Within r²SCAN, amorphous As-Se-Ge (35 at.% Se and 20 at.% Ge, balance As) (remark: a learned potential made the glass) is found to have an ε(0) of 12.2.
Within r²SCAN, amorphous Sn58Zn22Hf14In6 oxide (remark: a learned potential made the glass) is found to have an ε(0) of 14.9.
Within r²SCAN, amorphous Se-Te-Ge (30 at.% Te and 9 at.% Ge, balance Se) (remark: a learned potential made the glass) is found to have an ε(0) of 17.2.
Within r²SCAN, amorphous silicon aluminum boron oxide (Si₀.₄₉Al₀.₂₆B₀.₂₅O₁.₇₄₅) (remark: a learned potential made the glass) is found to have an ε(0) of 4.45.
Within r²SCAN, amorphous hafnium aluminum yttrium oxide (Hf₀.₆₈Al₀.₁₇Y₀.₁₅O₁.₈₄) (remark: a learned potential made the glass) is found to have an ε(0) of 16.8.
amorphous titanium tantalum oxide (Ti₀.₆Ta₀.₄O₂.₂) was studied in r²SCAN (remark: a learned potential made the glass), where its ε(0) equals 23.5.
amorphous Hf-Nb-O (cation ratio Hf:Nb = 77:23) was studied in r²SCAN (remark: a learned potential made the glass), where its ε(0) equals 19.3.
Within r²SCAN, amorphous As44Ge20Se36 (remark: a learned potential made the glass) is found to have an ε(0) of 13.5.
amorphous Hf52Ta27La21 oxide was studied in r²SCAN (remark: a learned potential made the glass), where its ε(0) equals 20.4.
amorphous S-Ga-As-Se (30 at.% Ga, 25 at.% As and 14 at.% Se, balance S) was studied in r²SCAN (remark: a learned potential made the glass), where its ε(0) equals 12.9.
amorphous zinc tin magnesium oxide (Zn₀.₅₂Sn₀.₄₂Mg₀.₀₆O₁.₄₂) was studied in r²SCAN (remark: a learned potential made the glass), where its ε(0) equals 14.3.
amorphous Ti89Ge11 oxide was studied in r²SCAN (remark: a learned potential made the glass), where its ε(0) equals 24.2.